Simulation summary

formula & symmetry & system & functional & computed band gap E$_{g}$ [eV] \\
\hline
FeGa & C2/m & - & r2SCAN meta-GGA & 0.0 \\
ZnInO(BO$_{3}$) & Pnma & start: r²SCAN & GW (G0W0 from r2SCAN) & 4.5 \\